Simulation summary

1. D022 Al₃V: PBEsol+DMFT maximum long-time d-shell magnetic moment in the paramagnetic phase 0.151 Bohr magnetons, maximum equal-time d-shell moment 1.843 Bohr magnetons, QP mass enhancement 1.253
2. AgCo₄Ti₅ (P4/mmm, no. 123): PBEsol+DMFT maximum long-time d-shell magnetic moment in the paramagnetic phase 0.417 Bohr magnetons, maximum equal-time d-shell moment 1.689 Bohr magnetons, QP mass enhancement 1.520
3. MoNi7 (Fm-3m): PBEsol+DMFT maximum long-time d-shell magnetic moment in the paramagnetic phase 0.422 Bohr magnetons, maximum equal-time d-shell moment 1.797 Bohr magnetons, QP mass enhancement 1.810
4. Cu6MoO8 (Pm-3), -3.6% uniaxial strain along [110]: PBEsol+DMFT maximum long-time d-shell magnetic moment in the paramagnetic phase 1.832 Bohr magnetons, maximum equal-time d-shell moment 2.195 Bohr magnetons
5. FeRuCaP₂ (I-4m2, no. 119): PBEsol+DMFT maximum long-time d-shell magnetic moment in the paramagnetic phase 0.155 Bohr magnetons, maximum equal-time d-shell moment 1.681 Bohr magnetons, QP mass enhancement 1.218
6. Pd3In (Pm-3m), -0.8% uniaxial strain along [111]: PBEsol+DMFT maximum long-time d-shell magnetic moment in the paramagnetic phase 0.030 Bohr magnetons, maximum equal-time d-shell moment 0.671 Bohr magnetons, QP mass enhancement 1.052
7. orthorhombic Al₆Mn, -2.4% uniaxial strain along [010]: PBEsol+DMFT maximum long-time d-shell magnetic moment in the paramagnetic phase 0.241 Bohr magnetons, maximum equal-time d-shell moment 1.879 Bohr magnetons, QP mass enhancement 1.195
8. VTi₃CN (Amm2, no. 38): PBEsol+DMFT maximum long-time d-shell magnetic moment in the paramagnetic phase 0.189 Bohr magnetons, maximum equal-time d-shell moment 1.827 Bohr magnetons, QP mass enhancement 1.221
9. Ba2MnVO6 (Fm-3m), at 10 GPa: PBEsol+DMFT maximum long-time d-shell magnetic moment in the paramagnetic phase 2.866 Bohr magnetons, maximum equal-time d-shell moment 3.070 Bohr magnetons
10. Nb₃SnPb₂O₉ (Cmmm, no. 65), +2.25% shear strain between [100] and [001]: PBEsol+DMFT maximum long-time d-shell magnetic moment in the paramagnetic phase 0.193 Bohr magnetons, maximum equal-time d-shell moment 1.486 Bohr magnetons, QP mass enhancement 1.182
11. GaAlCo₆ (P4/mmm, no. 123), +0.75% biaxial strain in the (110) plane: PBEsol+DMFT maximum long-time d-shell magnetic moment in the paramagnetic phase 0.842 Bohr magnetons, maximum equal-time d-shell moment 1.603 Bohr magnetons, QP mass enhancement 2.028
12. Fe6Cu3PdMn2 (P4/mmm): PBEsol+DMFT maximum long-time d-shell magnetic moment in the paramagnetic phase 2.360 Bohr magnetons, maximum equal-time d-shell moment 2.653 Bohr magnetons
13. V₃Pb₂O₈ (C2/m, no. 12), on the lattice of Pb2Ti3O8: PBEsol+DMFT maximum long-time d-shell magnetic moment in the paramagnetic phase 0.988 Bohr magnetons, maximum equal-time d-shell moment 1.569 Bohr magnetons
14. orthorhombic CuGeO₃: PBEsol+DMFT maximum long-time d-shell magnetic moment in the paramagnetic phase 0.864 Bohr magnetons, maximum equal-time d-shell moment 0.942 Bohr magnetons
15. Mn₂NiS₄ (C2/m, no. 12): PBEsol+DMFT (remark: not the ground state) maximum long-time d-shell magnetic moment in the paramagnetic phase 1.191 Bohr magnetons, maximum equal-time d-shell moment 2.208 Bohr magnetons, QP mass enhancement 2.713
16. NiPtCoSi₃ (Pmm2, no. 25), -1.2% uniaxial strain along [100]: PBEsol+DMFT maximum long-time d-shell magnetic moment in the paramagnetic phase 0.108 Bohr magnetons, maximum equal-time d-shell moment 1.316 Bohr magnetons, QP mass enhancement 1.131
17. FeNi (P4₂/mmc, no. 131), started as Pmmm: PBEsol+DMFT maximum long-time d-shell magnetic moment in the paramagnetic phase 2.204 Bohr magnetons, maximum equal-time d-shell moment 2.565 Bohr magnetons
18. GaAl₂Fe₉ (C2/c, no. 15): PBEsol+DMFT maximum long-time d-shell magnetic moment in the paramagnetic phase 2.226 Bohr magnetons, maximum equal-time d-shell moment 2.546 Bohr magnetons
19. Fe3B (I-42m), -1.2% biaxial strain in the (100) plane: PBEsol+DMFT maximum long-time d-shell magnetic moment in the paramagnetic phase 0.946 Bohr magnetons, maximum equal-time d-shell moment 1.978 Bohr magnetons, QP mass enhancement 2.114
20. Co₃Fe₂ (R-3m, no. 166): PBEsol+DMFT maximum long-time d-shell magnetic moment in the paramagnetic phase 2.292 Bohr magnetons, maximum equal-time d-shell moment 2.615 Bohr magnetons
21. BiFeCu (P4/nmm, no. 129): PBEsol+DMFT maximum long-time d-shell magnetic moment in the paramagnetic phase 2.001 Bohr magnetons, maximum equal-time d-shell moment 2.415 Bohr magnetons
22. LiNbO3-type MgTiO3 (R3c), +0.75% uniaxial strain along [1-100]: PBEsol+DMFT maximum long-time d-shell magnetic moment in the paramagnetic phase 0.000 Bohr magnetons, maximum equal-time d-shell moment 1.173 Bohr magnetons
23. Pt₅Cr₃ (P4/mmm, no. 123), on the lattice of V3Pt5: PBEsol+DMFT maximum long-time d-shell magnetic moment in the paramagnetic phase 3.088 Bohr magnetons, maximum equal-time d-shell moment 3.447 Bohr magnetons
24. BaRuO3 (P63mc), -1.5% biaxial strain in the (10-10) plane: PBEsol+DMFT maximum long-time d-shell magnetic moment in the paramagnetic phase 0.797 Bohr magnetons, maximum equal-time d-shell moment 1.645 Bohr magnetons, QP mass enhancement 2.058